Calculated properties

crystal & symmetry & theory & CIELAB lightness L* & CIE a* & b* coordinate in CIELAB colour space & C* \\
\hline
AgCa2Cu & P2_1/m & r2SCAN meta-GGA & 87 & -4 & 7 & 9 \\